Calculated properties

At the r2SCAN+rVV10 with HSE06 band edges level, vanadium replacing indium in tetragonal silver cadmium indium selenide (AgCd2InSe4) (I-42m, tetragonal) shows a unpaired electrons (charge +1) of 1 and a unpaired electrons (charge 0) of 2. According to r2SCAN with HSE06 band edges, fluorine replacing oxygen in orthorhombic scandium niobium oxide (ScNbO4) (Pnc2, orthorhombic) (4c site (0.19, 0.21, 0.29)) (remark: further charges may be stable) has a unpaired electrons (charge +1) of 0.00 and a unpaired electrons (charge 0) of 1. According to r2SCAN with HSE06 band edges, the oxygen self-interstitial in monoclinic Zn2As2O7 (C2/c, monoclinic) (remark: further charges may be stable) has a unpaired electrons (charge +2) of 2, a unpaired electrons (charge +1) of 1, a unpaired electrons (charge -1) of 1 and a unpaired electrons (charge -2) of 0.00. At the r2SCAN with HSE06 band edges level, rhodium replacing aluminum in alpha-Al2O3 (R-3c, rhombohedral) (remark: further charges may be stable) shows a unpaired electrons (charge +3) of 3, a unpaired electrons (charge +2) of 2, a unpaired electrons (charge +1) of 1, a unpaired electrons (charge 0) of 0.00, a unpaired electrons (charge -1) of 1 and a unpaired electrons (charge -2) of 2.